Task: estimate the AM05 result for Hf₂NiPtSi₄ [Pm] (+1.5% biaxial strain in the (001) plane).
Answer: mean atomic volume 14.7 Å³ per atom

Task: estimate the AM05 result for Co₃Ge₂Si₂Zr [Pm] (remark: doubtful: it includes the strain energy of another functional's geometry).
Answer: E_f -0.41 eV per atom

Q: What does r²SCAN give for an isolated sheet of ordered GeS₁.₅Te₀.₅ (+1.6% biaxial strain in its plane)?
A: The density of states N(E) averaged over approximately EF ± 0.2 eV is 0.200 states/eV per atom and the average in-plane stress (tensile positive) is 1.647 N/m.

Q: What does GGA-PBEsol give for ordered Sc₂Si₀.₅Ge₀.₅Te [P2/m]?
A: The mean atomic volume is 22.2 Å³ per atom.

Task: estimate the GGA-PBEsol result for Al₆PSb₅ [Pmmm] (at 4.5 GPa).
Answer: density of states N(E) averaged over approximately EF ± 0.4 eV 0.465 states/eV per atom

Task: estimate the HSE result for MnFe2Si [Fm-3m] (+1.5% biaxial strain in the (001) plane).
Answer: computed Eg 0.00 eV

Task: estimate the RPA@r2SCAN result for BrF₂K [R-3m].
Answer: E_f -1.87 eV per atom

Q: What does r2SCAN+D4 give for CH7N7O4 [Pc] (+0.75% biaxial strain in the (001) plane)?
A: The E(ε) − E(0) is 0.073 meV/atom and the average in-plane stress (tensile positive) is 0.164 GPa.

Task: estimate the revTPSS result for Mg4SSe2Te [C222].
Answer: hole effective mass (harmonic mean over directions) 1.330 mₑ

Q: What does GGA-PBEsol give for CaFeRaS₆Sr [F-43m] (spins ferromagnetic)?
A: The computed Eg is 0.00 eV.

Task: estimate the r²SCAN result for ordered La₃MnIn₀.₅Ga₀.₅S₇ [P3] (spins alternating (0001) planes).
Answer: highest spin moment of any atom 4.366 μ_B and E − EFM (FM-initialized reference) -80.86 meV per Mn atom

Q: What does HSE give for Ta2V2CrRh [P-1] (remark: doubtful: it includes the strain energy of another functional's geometry)?
A: The E_f is -0.07 eV per atom.

Task: estimate the mBEEF result for NbSi₄Zr₅ [P4/m].
Answer: density of states N(E) averaged over approximately EF ± 0.2 eV 0.610 states/eV per atom

Q: What does PET-MAD-S 1.6+D3(BJ) (machine-learned potential) give for ordered Mg₀.₂₅Hg₀.₇₅Se₀.₂₅Te₀.₇₅ [R3m] (remark: without LO-TO splitting)?
A: The top zone-centre optical mode is 266 cm-1.

Q: What does GGA-PBEsol give for MnPd₄Sc₃ [P4/mmm]?
A: The D_calc is 7.681 g/cm³, the average nearest-neighbor distance is 2.738 Å, the cell length a is 3.370 Å, the unit cell dimension c is 11.72 Å and the average Sc-site bond length (first coordination sphere) is 2.934 Å.

In the lab, unstrained NbC (phase not stated) shows a band gap of 0 eV (a metal, no gap).
Task: estimate the HSE result for NbC [P-6m2] (-0.8% uniaxial strain along [0001]).
Answer: computed Eg 0.00 eV

Task: estimate the DD-RSH-CAM result for C₅H₆N₂O₄ [P-1] (+2% biaxial strain in the (010) plane).
Answer: computed Eg 7.68 eV

Task: estimate the r²SCAN result for Ni₂PtTi [P4/mmm].
Answer: bulk modulus K 227 GPa

Task: estimate the r²SCAN result for TlY₃ [Pm-3m] (+1.5% biaxial strain in the (111) plane).
Answer: lowest optical-branch frequency at the BZ center (negative for an imaginary mode) 75.62 cm-1

Task: estimate the r²SCAN result for Ru₃Si₂Y [P6/mmm] (-2% biaxial strain in the (10-10) plane).
Answer: E(ε) − E(0) 13.88 meV/atom and average in-plane stress (tensile positive) -7.062 GPa

Q: What does r2SCAN+rVV10 give for CuMn₂NbO₆ [R3]?
A: The magnetic moment is 0.20 μ_B/atom.

Q: What does AM05 give for CdNi₂Ta [P4/mmm]?
A: The density of states N(E) averaged over approximately EF ± 0.2 eV is 0.507 states/eV per atom and the mean Fermi speed is 3.996 10⁵ m/s.

Task: estimate the DD-PBE0 result for Ge20H46N2O2Zn2 [P-1].
Answer: computed Eg 4.87 eV

Q: What does r²SCAN give for NiTa [Pm-3m]?
A: The density of states N(E) averaged over approximately EF ± 0.2 eV is 1.340 states/eV per atom and the mean Fermi speed is 3.382 10⁵ m/s.

Q: What does vdW-DF3-opt2 give for SiTe [C2] (-0.5% uniaxial strain along [100])?
A: The mean atomic volume is 30.5 Å³ per atom.

Q: What does MACE-MPA-0 (machine-learned potential) give for CuLuO₂ [R-3m]?
A: The elastic stiffness c44 is 21.39 GPa, the VRH Poisson's ratio is 0.352, the longitudinal sound speed in the polycrystalline material is 4.938 km s⁻¹, the isotropic aggregate VS is 2.359 km s⁻¹ and the Debye temperature from elastic constants is 322.6 K.

Q: What does GGA-PBEsol give for ordered In₀.₈Ga₀.₂Sb [I-4]?
A: The mean atomic volume is 33.3 Å³ per atom.

Task: estimate the rVV10 result for HfPt₂S₃Se₃ [P3m1] (remark: doubtful: the gap is so narrow that the bands may be inverted).
Answer: me* 0.41 mₑ

Task: estimate the PET-OMat-S (machine-learned potential) result for Ir₂Nb₃Zr₃ [Pmm2] (on the lattice of Ti3Nb3Ir2).
Answer: bulk modulus K 269 GPa

Q: What does r2SCAN+SOC give for MoNb₁₁ [Immm] (on the lattice of V11Mo)?
A: The density of states N(E) averaged over approximately EF ± 0.4 eV is 0.855 states/eV per atom.

Q: What does PET-OMat-S (machine-learned potential) give for Ag₃Al₂NbNi₂ [P3m1]?
A: The lowest optical-branch frequency at the BZ center (negative for an imaginary mode) is 70.68 cm-1.

Q: What does r²SCAN give for ordered Mo₀.₅W₂.₅Ir₂Ni [Cm] (-2.4% biaxial strain in the (001) plane)?
A: The cell length a is 26.07 Å, the length of lattice vector b is 2.688 Å, the unit cell dimension c is 4.904 Å, the D_calc is 18.66 g/cm³, the average nearest-neighbor distance is 2.617 Å and the shortest Ni–neighbor distance in the first coordination shell is 2.530 Å.